[RPBE] platinum dialuminide (PtAl2) [Fm-3m], fluorite-type structure, uniaxial strain normal to (100), lateral lattice fixed (remark: not checked against measurements; in r2SCAN an instability sets in before the peak): theoretical strength σ_th without Poisson contraction (uniaxial strain, first Cauchy stress peak) = 26.7 GPa, engineering strain at the peak of the tensile stress–strain curve = 45 %